Calculated properties

InGaSn4 [Immm] by r2SCAN => ħω_p (intraband, unscreened) 8.62 eV, smallest eigenvalue of the unscreened plasma frequency tensor 8.48 eV, energy of the lowest-lying plasmon 13.03 eV, plasmonic quality factor −ε$_1$/ε$_2$ at 633 nm 1.5, total solar absorptance of an opaque surface 14 %, visible transmittance T$_{vis}$ at a film thickness of 10 nm 11 %
Rh$_3$Si [Pnma] by r2SCAN => ħω_p (intraband, unscreened) 3.31 eV, smallest eigenvalue of the unscreened plasma frequency tensor 2.85 eV, energy of the lowest-lying plasmon 21.32 eV, plasmonic quality factor −ε$_1$/ε$_2$ at 633 nm 0.16, total solar absorptance of an opaque surface 35 %, visible transmittance T$_{vis}$ at a film thickness of 10 nm 17 %